Simulation summary

Q: What does HSEsol give for SnGe6Si (I-42m)?
A: The V/N is 23.2 Å^3/atom.